First-principles data

According to DFT (PBEsol), Ba3OS2 (P-3m1) has a harmonic average of the effective mass of holes over crystal directions of 0.605 m_0, a Voigt–Reuss–Hill shear modulus of 24.55 GPa, a VRH Young's modulus of 63.69 GPa, an elastic stiffness constant C$_{11}$ of 77.08 GPa and an elastic stiffness constant C$_{12}$ of 41.80 GPa.
According to r2SCAN meta-GGA, tetragonal Ag$_4$BrI$_3$ (I-42m) has a lowest optical phonon frequency at Γ (imaginary shown as negative) of 20.17 1/cm, a mean high-frequency relative permittivity of 4.481 and a mean long-wavelength refractive index of 2.117.
At the AM05 level, tetragonal Ba$_5$OSSb$_2$ (P4/mmm) shows a lowest optical phonon frequency at Γ (imaginary shown as negative) of -92.44 1/cm.
At the EV93 level, orthorhombic As$_2$MgSr$_2$ (Cmc2$_1$) shows a calculated direct gap E$_g$,dir of 1.628 eV.
At the DFT (PBEsol) level, cubic Cl$_6$Cs$_2$IrNa (Fm-3m) (+0.8% uniaxial deformation along [110]) shows a cell volume per atom of 27 Å^3/atom.
At the DFT (PBEsol) level, LiMg (P-6m2) shows a phonon contribution to the basal-plane electrical resistivity at 300 K of 9.176 micro-ohm cm, a phonon-limited resistivity along the c axis at 300 K of 11.92 micro-ohm cm and a λ$_{ep}$ of 0.458.
At the DFT (PBEsol) level, rhombohedral Be$_4$Cd$_2$S$_5$Se (R3m) shows a lowest optical phonon frequency at Γ (imaginary shown as negative) of 35.11 1/cm, a mean high-frequency relative permittivity of 5.970 and a mean long-wavelength refractive index of 2.443.
At the DFT (PBEsol) level, trigonal Cl$_6$GeScTl (P312) shows a cell volume per atom of 29 Å^3/atom.
At the PET-MAD-S 1.6+D3(BJ) (machine-learned potential) level, cubic BaSnSr (F-43m) (remark: without LO-TO splitting) shows a maximum zone-center phonon frequency (no LO-TO splitting) of 102 1/cm.
According to DFT (PBEsol), K2H2S (I4/mmm) has a lowest optical phonon frequency at Γ (imaginary shown as negative) of -120.8 1/cm, a mean high-frequency relative permittivity of 3.392, a mean long-wavelength refractive index of 1.842 and an extraordinary minus ordinary refractive index of 0.164.
At the Stillinger-Weber (force field) level, rhombohedral Hg$_5$Se$_2$Te$_3$ (R3m) (+0.75% uniaxial deformation along [1-100]) shows a cell volume per atom of 31 Å^3/atom.
At the r2SCAN+rVV10 level, γ-Ni$_2$O$_4$Si shows a calculated VBM–CBM gap of 2.4 eV.
At the r2SCAN meta-GGA level, tetragonal BaBiFSr (P4/nmm) (remark: doubtful) shows a mean high-frequency relative permittivity of 6.511 and a mean long-wavelength refractive index of 2.552.
According to r2SCAN meta-GGA, LaZn2AlGe (Imm2) has an E$_f$ of -0.5 eV/atom.
According to r2SCAN+D3(BJ), orthorhombic Cl$_7$RbSc$_2$ (Cmmm) has a calculated VBM–CBM gap of 2.9 eV.
According to r2SCAN meta-GGA, orthorhombic Ge$_2$MoSn (Pmc2$_1$) has an electronic density of states near the Fermi level (within about 0.2 eV) of 0.191 states/eV per atom.